LaCu2Sn2 [C2/m] by r2SCAN meta-GGA => closest Cu–Sn contact distance 2.58 Å, closest La–Cu contact distance 3.19 Å
K3InSi2O7 [P63/mmc] by r2SCAN meta-GGA => closest Si–O contact distance 1.62 Å, closest In–O contact distance 2.16 Å, closest K–O contact distance 2.75 Å
Na2 P1 Rb1 Se4 [P$\bar{4}$2$_{1}$c] by r²SCAN+rVV10 => closest P–Se contact distance 2.22 Å, closest Na–Se contact distance 2.93 Å, closest Rb–Se contact distance 3.45 Å
Ce2 S5 U1 [Pnma] by r2SCAN meta-GGA => closest U–S contact distance 2.68 Å, closest Ce–S contact distance 2.93 Å
Au2 Mg4 Ni1 [R$\bar{3}$m] by r2SCAN meta-GGA => closest Mg–Au contact distance 2.69 Å, closest Mg–Ni contact distance 2.75 Å
O12 Pb1 Y6 [P$\bar{1}$] by r2SCAN meta-GGA => closest Pb–O contact distance 2.13 Å, closest Y–O contact distance 2.20 Å
Cu2 Pd9 Rh1 [P4/mmm] by r2SCAN meta-GGA => closest Pd–Cu contact distance 2.71 Å, Pd–Pd nearest-neighbor distance 2.72 Å, closest Rh–Pd contact distance 2.73 Å
LiAg2YBr6 [R-3] by r²SCAN+rVV10 => closest Li–Br contact distance 2.73 Å, closest Ag–Br contact distance 2.79 Å, closest Y–Br contact distance 2.80 Å